{"formula": "Sr2AgAuO4", "sg": "C2/m, No. 12", "case": "neutral Ag_Sr, supercell size: 24 atoms", "xc": "r²SCAN+D3(BJ)", "maximum local spin moment [μ_B]": 0.202}
{"formula": "In2Si2O7", "sg": "C2/m", "case": "W substituting for In, 1 in 6", "xc": "DFT-HSE06", "remark": "doubtful: two programs disagree under PBEsol", "maximum local spin moment [μ_B]": 1.722}
{"formula": "Cs2IrCl4Br2(1 0 1) surface", "sg": "I4/mmm, No. 139", "case": "film 11.9 angstroms in thickness", "xc": "DFT-HSE06", "maximum local spin moment [μ_B]": 0.675}
{"formula": "NiGaO3", "sg": "R-3", "case": "(110) surface, 8.0 Å film", "xc": "DFT-HSE06", "maximum local spin moment [μ_B]": 0.986}
{"formula": "Ca14Mg4SN11", "sg": "P1", "xc": "MS1", "maximum local spin moment [μ_B]": 0.051}
{"formula": "La3NdS4F4", "sg": "I4mm, No. 107", "xc": "DFT-PBEsol", "maximum local spin moment [μ_B]": 2.897, "mixing energy relative to NdSF and LaSF in the P4/nmm structure [meV per atom]": 2.495}
{"formula": "Rb4Zn2PbSn", "sg": "Amm2, No. 38", "case": "neutral Pb_Zn, supercell size: 32 atoms", "xc": "DFT-HSE06", "maximum local spin moment [μ_B]": 0.185}
{"formula": "MnPt3O8", "case": "neutral Vac_Pt in a sheet, supercell size: 36 atoms", "xc": "DFT-HSE06", "remark": "not the ground state; doubtful", "maximum local spin moment [μ_B]": 2.931}
{"formula": "Pu4O4I3Cl", "sg": "I4mm, No. 107", "xc": "DFT-HSE06", "maximum local spin moment [μ_B]": 4.335}
{"formula": "Sr3Cr2O8(1 0 0) surface", "sg": "C2, No. 5", "case": "film 4.3 angstroms in thickness", "xc": "DFT-HSE06", "maximum local spin moment [μ_B]": 0.824}
{"formula": "Ba3CaFe2O9", "sg": "P-3m1, No. 164", "xc": "r²SCAN+rVV10", "maximum local spin moment [μ_B]": 2.380}
{"formula": "VGaO3", "sg": "Cmcm", "case": "(010) surface, 18.1 Å film", "xc": "DFT-HSE06", "remark": "not the ground state", "maximum local spin moment [μ_B]": 1.725}
{"formula": "KNaRu2O6", "sg": "C2/c, No. 15", "case": "Ba_K, 1 of 4 replaced", "xc": "DFT-r2SCAN", "remark": "not the ground state", "maximum local spin moment [μ_B]": 0.492}
{"formula": "Co3Pd(10-10) surface", "sg": "P6_3/mmc, No. 194", "case": "film 8.9 angstroms in thickness", "xc": "DFT-HSE06", "remark": "doubtful: the result may owe much to the strain of another method's geometry", "maximum local spin moment [μ_B]": 2.207}
{"formula": "RbK2Mn2F7", "sg": "I4/mmm, No. 139", "xc": "DFT-PBEsol", "remark": "not the ground state", "maximum local spin moment [μ_B]": 4.308}
{"formula": "RuAl2", "sg": "I4/mmm, No. 139", "case": "Pb_Ru, Pb doping level: 4.17%", "xc": "DFT-PBEsol", "maximum local spin moment [μ_B]": 0.000}